| compound | method | remark | result |
|---|---|---|---|
| a-Nb18.5Si8.8Te3O69.7 | r2SCAN+rVV10 | a learned potential made the glass | density 3.748 g/cm³; Young's modulus 58.2 GPa; mean coordination of the cations 4.81; mean bond length 1.863 Å; formation energy -2.69 eV/atom |
| amorphous germanium-antimony-sulfur (19 at.% Ge, 49 at.% Sb and 32 at.% S) | r2SCAN+rVV10 | a learned potential made the glass | density 4.922 g/cm³; Young's modulus 31.7 GPa; mean coordination 2.96; mean bond length 2.617 Å; formation energy -0.0493 eV/atom |
| a-Ta12.6Al12Ti8.6O66.8 | r2SCAN+rVV10 | a learned potential made the glass | density 5.456 g/cm³; Young's modulus 111 GPa; mean coordination of the cations 5.18; mean bond length 1.906 Å; formation energy -3.14 eV/atom |
| a-In17.1Zn16.7Hf7.9O58.2 | r2SCAN+rVV10 | a learned potential made the glass | density 7.057 g/cm³; Young's modulus 108 GPa; mean coordination of the cations 5.19; mean bond length 2.086 Å; formation energy -2.15 eV/atom |
| a-Ga35.7Zn5.3O58.9 | r2SCAN+rVV10 | a learned potential made the glass | density 5.166 g/cm³; Young's modulus 109 GPa; mean coordination of the cations 4.50; mean bond length 1.902 Å; formation energy -1.95 eV/atom |
| a-In20.8Ga14.5Zr3.9O60.8 | r2SCAN+rVV10 | a learned potential made the glass | density 6.133 g/cm³; Young's modulus 115 GPa; mean coordination of the cations 5.34; mean bond length 2.070 Å; formation energy -2.08 eV/atom |
| amorphous In20Ge8Te72 | r2SCAN+rVV10 | a learned potential made the glass | density 5.641 g/cm³; Young's modulus 22.0 GPa; mean coordination 2.90; mean bond length 2.816 Å; formation energy -0.116 eV/atom |
| amorphous germanium-antimony-tellurium (21 at.% Ge, 39 at.% Sb and 40 at.% Te) | r2SCAN+rVV10 | a learned potential made the glass | density 5.790 g/cm³; Young's modulus 26.8 GPa; mean coordination 2.93; mean bond length 2.797 Å; formation energy 0.0706 eV/atom |
| a-Si12.5P9.1B7.1Al5.1O66.2 | r2SCAN+rVV10 | a learned potential made the glass | density 2.333 g/cm³; Young's modulus 56.6 GPa; mean coordination of the cations 3.85; mean bond length 1.575 Å; formation energy -2.72 eV/atom |
| a-Al12.9Hf8.5Y8.5Ti7O63.1 | r2SCAN+rVV10 | a learned potential made the glass | density 5.475 g/cm³; Young's modulus 135 GPa; mean coordination of the cations 5.70; mean bond length 2.049 Å; formation energy -3.52 eV/atom |
| amorphous Ge28As10Si10Se52 | r2SCAN+rVV10 | a learned potential made the glass | density 4.234 g/cm³; Young's modulus 23.3 GPa; mean coordination 2.85; mean bond length 2.412 Å; formation energy -0.186 eV/atom |
| iron-tantalum-nickel-tungsten amorphous alloy (58 at.% Fe, 18 at.% Ta, 16 at.% Ni and 8 at.% W) | DFT-r2SCAN | a learned potential made the glass | density 11.29 g/cm³; mean coordination 12.5; mean bond length 2.655 Å; formation energy 0.140 eV/atom |
| a-Si25.8Al9.1O65.2 | a learned potential | - | density 2.301 g/cm³; number density 68.91 atoms/nm³; mean coordination of the cations 4.033 |
| a-Si13.2Al12.2P8.5O66 | r2SCAN+rVV10 | a learned potential made the glass | density 2.410 g/cm³; Young's modulus 65.1 GPa; mean coordination of the cations 4.04; mean bond length 1.647 Å; formation energy -2.88 eV/atom |
| a-Zn30.9Ga15.2O53.8 | r2SCAN+rVV10 | a learned potential made the glass | density 5.417 g/cm³; Young's modulus 99.6 GPa; mean coordination of the cations 4.24; mean bond length 1.947 Å; formation energy -1.72 eV/atom |
| a-Ta22.4Ge5.7Bi1.8O70.1 | r2SCAN+rVV10 | a learned potential made the glass | density 6.777 g/cm³; Young's modulus 74.6 GPa; mean coordination of the cations 5.25; mean bond length 1.939 Å; formation energy -2.71 eV/atom |
| a-In11.7Zn11.3Sn10.5Ge5.5O60.9 | r2SCAN+rVV10 | a learned potential made the glass | density 6.146 g/cm³; Young's modulus 102 GPa; mean coordination of the cations 5.21; mean bond length 2.049 Å; formation energy -1.72 eV/atom |
| a-Si27.5Sr8.7O63.8 | r2SCAN+rVV10 | a learned potential made the glass | density 2.911 g/cm³; Young's modulus 60.3 GPa; mean coordination of the cations 4.57; mean bond length 1.943 Å; formation energy -3.08 eV/atom |
| amorphous nickel-silicon-nitrogen (51 at.% Ni, 21 at.% Si and 28 at.% N) | DFT-r2SCAN | a learned potential made the glass | density 6.182 g/cm³; mean coordination 8.86; mean bond length 2.350 Å; formation energy -0.222 eV/atom |
| amorphous Sn38Zn34In28 oxide | r2SCAN+rVV10 | a learned potential made the glass | density 6.456 g/cm³; Young's modulus 110 GPa; mean coordination of the cations 5.31; mean bond length 2.075 Å; formation energy -1.72 eV/atom |
| amorphous Hf87Y13 oxynitride with 24% N | r2SCAN+rVV10 | a learned potential made the glass | density 9.289 g/cm³; Young's modulus 158 GPa; mean coordination of the cations 6.17; mean bond length 2.151 Å; formation energy -3.23 eV/atom |
| amorphous Ta41Hf27Zr27Al5 oxide | r2SCAN+rVV10 | a learned potential made the glass | density 7.584 g/cm³; Young's modulus 122 GPa; mean coordination of the cations 6.09; mean bond length 2.051 Å; formation energy -3.38 eV/atom |
| amorphous silicon-tellurium-selenium (19 at.% Si, 32.4 at.% Te and 48.6 at.% Se) | a learned potential | - | density 4.116 g/cm³; number density 29.14 atoms/nm³; mean coordination 2.422 |
| a-In30.8Si7.7O61.5 | r2SCAN+rVV10 | a learned potential made the glass | density 5.973 g/cm³; Young's modulus 93.5 GPa; mean coordination of the cations 5.28; mean bond length 2.072 Å; formation energy -2.04 eV/atom |
| amorphous germanium-silicon-antimony-tellurium-selenium (15 at.% Ge, 15 at.% Si, 14 at.% Sb, 43.1 at.% Te and 12.9 at.% Se) | a learned potential | - | density 4.839 g/cm³; number density 29.94 atoms/nm³; mean coordination 2.863 |
| a-Al19.6Si14.8B2.6O63 | r2SCAN+rVV10 | a learned potential made the glass | density 2.611 g/cm³; Young's modulus 90.2 GPa; mean coordination of the cations 4.15; mean bond length 1.710 Å; formation energy -3.02 eV/atom |
| amorphous germanium-antimony-tellurium (24 at.% Ge, 46 at.% Sb and 30 at.% Te) | r2SCAN+rVV10 | a learned potential made the glass | density 5.912 g/cm³; Young's modulus 32.2 GPa; mean coordination 3.06; mean bond length 2.782 Å; formation energy 0.0874 eV/atom |
| a-B26.9Al15.8O43.5N13.7 | r2SCAN+rVV10 | a learned potential made the glass | density 2.457 g/cm³; Young's modulus 100 GPa; mean coordination of the cations 3.58; mean bond length 1.605 Å; formation energy -2.31 eV/atom |
| amorphous Si59Y29Ta12 oxide | a learned potential | - | density 3.786 g/cm³; number density 70.20 atoms/nm³; mean coordination of the cations 4.888 |
| a-Ge17.5Ti7.3Zr6.3Nb2O67 | r2SCAN+rVV10 | a learned potential made the glass | density 4.175 g/cm³; Young's modulus 74.7 GPa; mean coordination of the cations 4.87; mean bond length 1.895 Å; formation energy -2.48 eV/atom |
| a-Hf17.8Al9.4Zr5.9Si1.7O65.1 | r2SCAN+rVV10 | a learned potential made the glass | density 6.975 g/cm³; Young's modulus 138 GPa; mean coordination of the cations 5.78; mean bond length 2.026 Å; formation energy -3.54 eV/atom |
| molybdenum-aluminum-silicon amorphous alloy (49 at.% Mo, 22 at.% Al and 29 at.% Si) | DFT-r2SCAN | a learned potential made the glass | density 6.822 g/cm³; mean coordination 12.1; mean bond length 2.770 Å; formation energy -0.114 eV/atom |